DFT results

According to DFT-PBEsol, a single Ti adatom at a type-A step edge (square microfacet) of Pd(111) (remark: the same calculation in r2SCAN+rVV10 missed its lab check on metal adatoms; one such structure, met by chance) has an adsorption energy from the free atom, once it has entered or rearranged the surface of -8.227 eV.
At the r2SCAN+rVV10 level, a single Os adatom on Cu(110) (remark: this method missed its lab check on metal adatoms; one such structure, met by chance) shows an adsorption energy from the free atom, once it has entered or rearranged the surface of -5.696 eV.